Computed values

HSE06 run on Pb₂CdSnTe₄ in R3m, #160, -1% uniaxial strain along [0001] (remark: doubtful: the cell may not be fully relaxed) finished: average nearest-neighbor distance = 3.151 angstrom, shortest Cd nearest-neighbour distance = 3.058 angstrom, distance from Cd to its farthest first-shell neighbor = 3.100 angstrom
r2SCAN run on Cu₄BeZnGe₂Se₆Te₂ in Pm, #6, +1.6% biaxial strain in the (001) plane, other dimensions held finished: average nearest-neighbor distance = 2.417 angstrom, shortest Cu nearest-neighbour distance = 2.419 angstrom, distance from Cu to its farthest first-shell neighbor = 2.557 angstrom
PBEsol run on Mn₂CoPd₃ in Cmmm, #65, on the lattice of Mn2CoNi3 finished: average nearest-neighbor distance = 2.461 angstrom, average distance from the Pd site to its 12 nearest neighbors = 2.483 angstrom
HSE06 run on Ag₃AuZn₂O₈ in P1̄, #2, on the lattice of Ag3AuCd2O8 finished: average nearest-neighbor distance = 2.028 angstrom, average distance from the Zn site to its 8 nearest neighbors = 2.463 angstrom
r2SCAN run on CsKNaYCl₆ in F4̄3m, #216, on the lattice of CsRbNaYCl6 finished: average nearest-neighbor distance = 2.861 angstrom, average distance from the K site to its 12 nearest neighbors = 3.773 angstrom
r2SCAN run on MgCdHg2S4 in Pmm2, on the lattice of MgCdHg2Se4 finished: average nearest-neighbor distance = 2.617 angstrom, average distance from the S site to its 4 nearest neighbors = 2.648 angstrom
r2SCAN+rVV10 run on MnNiSeS in Pmm2, +2% uniaxial strain along [010], other dimensions held finished: average nearest-neighbor distance = 2.209 angstrom, shortest Ni nearest-neighbour distance = 2.188 angstrom, distance from Ni to its farthest first-shell neighbor = 2.578 angstrom
r2SCAN run on Ag₅Sn in R32, #155 (remark: doubtful) finished: average nearest-neighbor distance = 2.943 angstrom
r2SCAN run on VNiSi in Pnma, #62, -3% biaxial strain in the (010) plane, other dimensions held finished: average nearest-neighbor distance = 2.282 angstrom, shortest Si nearest-neighbour distance = 2.202 angstrom, distance from Si to its farthest first-shell neighbor = 2.505 angstrom
r2SCAN run on HfCuIn in P-62m, +1.5% biaxial strain in the (0001) plane, other dimensions held finished: average nearest-neighbor distance = 2.711 angstrom, shortest Hf nearest-neighbour distance = 2.890 angstrom, distance from Hf to its farthest first-shell neighbor = 3.589 angstrom
HSE06+D3 run on C12H10Cl2ZnN2O4 in P-1, +3% uniaxial strain along [100], other dimensions held finished: average nearest-neighbor distance = 1.254 angstrom, shortest O nearest-neighbour distance = 1.013 angstrom, distance from O to its farthest first-shell neighbor = 1.235 angstrom
r2SCAN run on L10 CoPt, +2.25% shear strain between [100] and [001] finished: average nearest-neighbor distance = 2.636 angstrom, shortest Co nearest-neighbour distance = 2.636 angstrom, distance from Co to its farthest first-shell neighbor = 2.678 angstrom
r2SCAN+D3(BJ) run on Nb₂Sn₃S₁₀ in C2/m, #12, +4.5% shear strain between [010] and [100] finished: average nearest-neighbor distance = 2.430 angstrom, shortest Nb nearest-neighbour distance = 2.306 angstrom, distance from Nb to its farthest first-shell neighbor = 2.674 angstrom
r2SCAN run on Cd₄Sb₂S in I4/mmm, #139, on the lattice of Ca4Sb2S finished: average nearest-neighbor distance = 2.774 angstrom, average distance from the Cd site to its 2 nearest neighbors = 2.777 angstrom
HSE06 run on CsAgS₃ in C2/c, #15, +2% biaxial strain in the (001) plane, other dimensions held finished: average nearest-neighbor distance = 2.440 angstrom, shortest Ag nearest-neighbour distance = 2.373 angstrom, distance from Ag to its farthest first-shell neighbor = 2.373 angstrom
PBEsol run on chromous sulfide in P6₃/mmc, #194, on the lattice of CrSe finished: average nearest-neighbor distance = 2.575 angstrom, average distance from the S site to its 6 nearest neighbors = 2.575 angstrom
r2SCAN run on Zr5WZn2 in I4/mmm, -3% biaxial strain in the (110) plane, other dimensions held finished: average nearest-neighbor distance = 2.867 angstrom, shortest Zn nearest-neighbour distance = 2.855 angstrom, distance from Zn to its farthest first-shell neighbor = 3.450 angstrom
r2SCAN run on CaInF₆ in Fm3̄m, #225, +3% biaxial strain in the (001) plane, other dimensions held finished: average nearest-neighbor distance = 2.114 angstrom, shortest Ca nearest-neighbour distance = 2.250 angstrom, distance from Ca to its farthest first-shell neighbor = 2.339 angstrom
PBEsol run on TaMnRhPt in Pmmm, #47, spins up-up-down finished: average nearest-neighbor distance = 2.695 angstrom
PBEsol run on AgNa₂Cl₃ in P3̄m1, #164, on the lattice of KNa2Cl3 finished: average nearest-neighbor distance = 2.886 angstrom, average distance from the Ag site to its 6 nearest neighbors = 2.822 angstrom
r2SCAN run on AuNiO₂ in C2/c, #15, on the lattice of AgNiO2 finished: average nearest-neighbor distance = 1.941 angstrom, average distance from the Au site to its 2 nearest neighbors = 2.059 angstrom
HSE06 run on Sr₂SnH₈ in C2/m, #12, +2% biaxial strain in the (001) plane, other dimensions held finished: average nearest-neighbor distance = 2.063 angstrom, shortest H nearest-neighbour distance = 1.782 angstrom, distance from H to its farthest first-shell neighbor = 2.442 angstrom
r2SCAN run on V3HfCN3 in P4/mmm, on the lattice of Ti3HfCN3 finished: average nearest-neighbor distance = 2.167 angstrom, average distance from the V site to its 6 nearest neighbors = 2.174 angstrom
r2SCAN run on V₄Ta₅ in I4/mmm, #139, on the lattice of V4W5 finished: average nearest-neighbor distance = 2.615 angstrom, mean radius of the first coordination shell around the tantalum site = 2.849 angstrom